{"compound": "Ba4SrZr5O15", "space_group": "Cmmm", "method": "r2SCAN+rVV10", "volume [Å³/atom]": 14.6}
{"compound": "ordered Si0.5Ge0.5", "space_group": "P3m1", "method": "GW (G0W0 from PBEsol)", "computed band gap [eV]": 0.88, "experiment": "Si0.5Ge0.5 (alloy, amorphous): optical gap = 1.45 eV (film, hydrogenated a-Si,Ge:H, about 50 at.% Ge, glow discharge, Tauc plot)"}
{"compound": "Ge2Si", "space_group": "P3m1", "system": "+2% uniaxial strain along [11-20]", "method": "r2SCAN", "volume [Å³/atom]": 22.1}
{"compound": "In3GaN2As2", "space_group": "P-4m2", "system": "+2% biaxial strain in the (100) plane", "method": "MACE-MPA-0 (machine-learned potential)", "volume [Å³/atom]": 20.8}